Calculated properties

Pt₂InBi₂ (No. 11) by DFT (r2SCAN) → Pt 5d PDOS at EF (states/eV/Pt atom) 0.21, In 5s PDOS at EF (states/eV/In atom) 0.092, In 5p PDOS at EF (states/eV/In atom) 0.26, Bi 6s PDOS at EF (states/eV/Bi atom) 0.029, Bi 6p PDOS at EF (states/eV/Bi atom) 0.44